Computed values

compound	space group	case	method	remark	result
cubic Cs2AgRhCl6	Fm-3m	-	HSEsol	-	calculated direct band gap 2.21 eV; calculated SOC-corrected band gap 2.14 eV; mass density 4.49 g/cm3; energy relative to competing phases 15 meV per atom
CuSnP	P-3m1	-	r2SCAN+rVV10	-	mass density 6.37 g/cm3; energy relative to competing phases 54 meV per atom; atomization energy per atom 3.76 eV per atom; N(E_F) 0.38 per eV per atom
trigonal MnAl9Si2(01-14) surface	P-3m1	-	r2SCAN meta-GGA	-	surface energy γ 0.90 J/m2
Mn3Be	I4/mmm	double counting: fixed, bands: r2scan, kelvin: 600	r2SCAN+DMFT at 600 K with a fixed double counting, paramagnetic	-	charge gap of the paramagnetic DMFT solution 0.0 eV; DMFT local moment m_loc on long timescales 1.79 μB; maximum instantaneous local moment along a single axis (DMFT) 2.61 μB
triclinic RbInGeCl6	P-1	-	r2SCAN meta-GGA	-	mass density 2.87 g/cm3; energy relative to competing phases 17 meV per atom; atomization energy per atom 3.09 eV per atom
cubic Na3CrF4	Pm-3m	-	r2SCAN+U	-	maximum local moment m_max 3.97 μB; saturation magnetization 0.57 T; absolute value of the spin polarization at E_F 95 %
orthorhombic K3BaBi4MnFe7O20	Pmm2	-	r2SCAN meta-GGA	-	net magnetic moment μ 0.00 μB/atom
monoclinic BaLa2Ga2As4	P21/c	-	r2SCAN meta-GGA	-	calculated band gap 0.67 eV
LuZrCN	R3m	-	r2SCAN meta-GGA	-	bulk modulus B_0 199 GPa
orthorhombic Li3CuMn8O16	Pmm2	-	r2SCAN+U	-	shear modulus G 65 GPa; E 168 GPa
SrCoO2F	P21/c	-	r2SCAN+U	-	net magnetic moment μ 0.00 μB/atom
triclinic SnSi3	P1	-	r2SCAN meta-GGA	-	mean atomic volume 24.0 A^3/atom
tetragonal gallium(III) phosphate (GaPO4)	I41	-	r2SCAN meta-GGA	-	net magnetic moment μ 0.00 μB/atom
monoclinic GaAl2MoTe6	C2	-	r2SCAN+rVV10	-	mass density 5.20 g/cm3; energy relative to competing phases 80 meV per atom; atomization energy per atom 3.51 eV per atom
Cs2TlSb	Fm-3m	-	r2SCAN+rVV10	-	mass density 5.66 g/cm3; energy relative to competing phases 247 meV per atom; atomization energy per atom 1.92 eV per atom
triclinic WCu3	P-1	-	r2SCAN meta-GGA	-	ΔH_f 0.07 eV per atom
NaCuCoSe2	P3m1	-	r2SCAN meta-GGA	-	bulk modulus B_0 45 GPa
monoclinic CrGeI4	P2/m	-	HSE06 hybrid DFT	-	calculated direct band gap 1.92 eV
rhombohedral NbMnBe2	R-3m	-	r2SCAN meta-GGA	-	shear modulus G 93 GPa; E 227 GPa
orthorhombic InGaSnGe2Te(013) surface	Pmma	-	r2SCAN+rVV10	-	electron work function 4.53 eV
tetragonal Hf3Mo2N3	I4/mmm	-	r2SCAN meta-GGA	-	net magnetic moment μ 0.00 μB/atom
tetragonal CsVSe2	I-42d	-	HSE06 hybrid DFT	-	calculated direct band gap 1.16 eV
monoclinic BaBiAs2(111) surface	C2/m	-	r2SCAN meta-GGA	-	electron work function 4.13 eV
monoclinic VWNi2	P21/m	-	r2SCAN meta-GGA	-	mass density 11.79 g/cm3; energy relative to competing phases 51 meV per atom; atomization energy per atom 5.62 eV per atom; N(E_F) 0.69 per eV per atom
MgB4O7	P6122	-	r2SCAN meta-GGA	-	net magnetic moment μ 0.00 μB/atom
YMnGa	P4/nmm	-	r2SCAN meta-GGA	-	maximum local moment m_max 3.85 μB; saturation magnetization 0.00 T; absolute value of the spin polarization at E_F 0.00 %; energetic preference for ferromagnetism over the lowest-lying alternative ordering -210 meV per magnetic atom
CuIn2GeO6	Pnma	-	r2SCAN meta-GGA	-	maximum local moment m_max 0.65 μB; saturation magnetization 0.00 T; energetic preference for ferromagnetism over the lowest-lying alternative ordering -4 meV per magnetic atom
PbGe2O6	P-31m	-	r2SCAN meta-GGA	-	calculated band gap 0.61 eV
rhombohedral Hf4Mn3Zn6	R-3m	-	r2SCAN meta-GGA	-	net magnetic moment μ 0.49 μB/atom
tetragonal Cr2CoNi2Be20Al5	I-4m2	-	r2SCAN meta-GGA	-	mean atomic volume 9.2 A^3/atom
rhombohedral Eu3Cu2Se4	R-3m	-	r2SCAN meta-GGA	the magnetic order is undecided	net magnetic moment μ 2.33 μB/atom
tetragonal ZrNi3P	I4/mmm	-	r2SCAN+rVV10	-	ΔH_f -0.67 eV per atom